{"compound": "anticotunnite magnesium silicide", "system": "under an applied pressure of 12 GPa", "method": "DFT-PBEsol", "D(E) averaged from about 0.4 eV below to about 0.4 eV above EF [states/eV per atom]": 0.210}
{"compound": "Hf3V4N7", "space_group": "C2/m", "method": "HISS", "D(E) averaged from about 0.4 eV below to about 0.4 eV above EF [states/eV per atom]": 0.127}
{"compound": "ZrTi4Se10", "space_group": "P-3m1", "system": "at 4 GPa", "method": "GFN1-xTB (tight binding)", "remark": "doubtful: it relaxed to a cell whose proportions differ from the given one's by over 8%", "D(E) averaged from about 0.4 eV below to about 0.4 eV above EF [states/eV per atom]": 1.664}
{"compound": "W6TaHfS12Se4", "space_group": "Imm2, No. 44", "method": "GFN1-xTB (tight binding)", "D(E) averaged from about 0.4 eV below to about 0.4 eV above EF [states/eV per atom]": 0.297}
{"compound": "ordered La4PTe2Se0.5S0.5", "space_group": "C2/m, No. 12", "method": "BEEF-vdW", "D(E) averaged from about 0.4 eV below to about 0.4 eV above EF [states/eV per atom]": 0.569}
{"compound": "α-Ta3Ge", "method": "DFT (r2SCAN)", "D(E) averaged from about 0.4 eV below to about 0.4 eV above EF [states/eV per atom]": 0.598, "isotropic shear modulus μ (Hill approximation) [GPa]": 79.22, "Young's modulus (Voigt–Reuss–Hill average) [GPa]": 211.2, "elastic stiffness constant C11 [GPa]": 296.9, "elastic stiffness constant C12 [GPa]": 190.3, "elastic stiffness constant C13 [GPa]": 138.4}
{"compound": "Ni6Hf7", "space_group": "R-3m, No. 166", "system": "using the Ti7Ni6 cell parameters", "method": "hybrid DFT (HSE06)", "D(E) averaged from about 0.4 eV below to about 0.4 eV above EF [states/eV per atom]": 0.664}
{"compound": "Nb2Cu3Ni", "space_group": "P63/mmc", "method": "DFT (r2SCAN)", "D(E) averaged from about 0.4 eV below to about 0.4 eV above EF [states/eV per atom]": 0.963}